Calculated properties

Y₄SbS₂ (Cmcm) | HSE06 | calculated electronic band gap: 0.00 eV
Hf3Pd3Al2 (P63/mcm), (10-10) surface | the study of adsorption in the RPA (on RPBE's orbitals and structures) | ΔE_RPA(top − best non-top site) for CO: 0.42 eV | RPA energy of H at the top site relative to its most stable non-top site: 0.46 eV